As vacancy in the interfacial region of pseudomorphic Al₀.₂₅Ga₀.₇₅As on GaAs(001), 9.2 Å into the GaAs from interface 1, site bonded to 4 Ga by DFT-r2SCAN (remark: one site in one model; the defect moves or rebonds away from this site; not converged with the cell's size; the same calculation in HSE06 missed its lab check) -> effective correlation energy U for defect charge q = -1 0.33 eV, effective correlation energy U for defect charge q = -2 -0.24 eV